Compound  Symmetry  System  Method  Specific surface energy [J m⁻²]
orthorhombic Ti-Nb-Ni compound TiNbNi(010) surface  Ima2, no. 46  9.1 Å thick layer  PET-OMat-S (machine-learned potential)  2.1
rhombohedral HNiOCl(010) surface  R3m, no. 160  8.1 Å thick layer  SevenNet-l3i5 (machine-learned potential)  0.4